Calculated properties

crystal & space group & system & functional & remark & result \\
\hline
(10$\bar{1}$1) hexagonal FeInO$_{3}$ surface & P6$_{3}$/mmc, no. 194 & a half-occupied layer of O termination above a half-occupied layer of FeO, a half-occupied layer of In, a half-occupied layer of FeO, a half-occupied layer of O and In & r2SCAN+U & - & moment within spheres of topmost atoms (Fe) 3.71 μB \\
cubic indium oxide & - & Zr$_{In}$–C$_{O}$ & HSE06 & at or just beyond a band edge in HSE06 & transition level above valence band (0/-1) 2.80 eV; transition level below conduction band (0/-1) -0.20 eV \\
SrGaTaO$_{5}$ & C2/c, no. 15 & Ta$_{Ga}$ & r2SCAN with HSE06 band edges & further charges may be stable & transition level above valence band (+2/+1) 4.39 eV; transition level below conduction band (+2/+1) 0.83 eV \\
SrCuO2 & Cmcm & - & r2SCAN & - & magnetic moment 0.00 μB per atom \\
ScInS2 & R-3m & interstitial S & DD-RSH-CAM & further charges may be stable & transition level above valence band (0/-2) 0.57 eV; transition level below conduction band (0/-2) 0.31 eV \\
(1 $\bar{1}$ 0) MnSnF$_{4}$ surface & P$\bar{1}$, no. 2 & a half-occupied layer of Sn$_{2}$F$_{2}$ termination above F & r2SCAN+U & - & moment within spheres of topmost atoms (Mn) 4.18 μB \\
(1 0 1) Sr$_{3}$Cu$_{2}$Fe$_{2}$O$_{5}$S$_{2}$ surface & I4/mmm, no. 139 & S termination above Cu, from the bulk band edges & r2SCAN & - & electron affinity 2.57 eV \\
Hg$_{2}$Cd$_{2}$ZnSe$_{5}$ & I$\bar{4}$m2, no. 119 & V$_{Se}$, 2c site (0, 0.5, 0.25) & r2SCAN+rVV10 with HSE06 band edges & - & transition level above valence band (+2/0) 0.41 eV; transition level below conduction band (+2/0) 0.37 eV \\
ThOs2B2 & Fddd & (001) surface, ending in Os over ThB2 & r2SCAN & - & surface energy 2.41 J/m² \\
In$_{6}$MoO$_{12}$ & R$\bar{3}$, no. 148 & O$_{i}$, at the allowed chemical potentials that minimize its formation energy & r2SCAN with HSE06 band edges & - & formation energy with Fermi level in mid gap 2.72 eV \\
AgCdInSe3 & Cm & N on Se's site, site 2a at 0.17 0 0.9, in the growth that favours it most & r2SCAN+rVV10 with HSE06 band edges & - & formation energy with Fermi level at valence band top (charge 0) 3.62 eV; formation energy with Fermi level at valence band top (charge -1) 3.66 eV \\
(1 0 1) silver gallium telluride surface & I$\bar{4}$2d, no. 122 & Te termination above Ga, from the bulk band edges & HSE06 & - & ionization energy 5.42 eV \\
CsSeCN & Pnma & interstitial H & r2SCAN+rVV10 with HSE06 band edges & - & transition level above valence band (+1/0) 1.97 eV; transition level below conduction band (+1/0) 2.96 eV; transition level above valence band (0/-1) 2.26 eV; transition level below conduction band (0/-1) 2.67 eV \\
Ba$_{2}$Sc$_{2}$(B$_{2}$O$_{5}$)(BO$_{3}$)$_{2}$ & C2/c, no. 15 & V$_{O}$, 8f site at (0.01, 0.22, 1.0), most favorable growth conditions for the defect & r2SCAN with HSE06 band edges & further charges may be stable & formation energy with Fermi level at valence band top (charge +2) -4.87 eV; formation energy with Fermi level at valence band top (charge +1) -1.13 eV; formation energy with Fermi level at valence band top (charge 0) 2.18 eV; formation energy with Fermi level at valence band top (charge -1) 7.63 eV \\
Ca$_{8}$AsP$_{3}$I$_{4}$ & R$\bar{3}$m, no. 166 & V$_{Ca}$, 6c position, (x, y, z) = (0, 0, 0.27), growth chemical potentials minimizing the defect's E$_{form}$ & r2SCAN+rVV10 with HSE06 band edges & - & formation energy with Fermi level in mid gap 2.24 eV \\
(1 2 3) Mg$_{6}$In$_{5}$Sn surface & Immm, no. 71 & Mg$_{6}$In$_{5}$Sn termination above Mg$_{6}$In$_{5}$Sn & r2SCAN & - & outer atoms move out from slab middle (In) 0.05 Å; outer atoms move out from slab middle (Mg) -0.01 Å; outer atoms move out from slab middle (Sn) 0.01 Å \\